Al2AsSb (P-4m2) | HSE06 (remark: without LO-TO splitting) | highest phonon wavenumber at q = 0 (without LO–TO splitting): 367 cm-1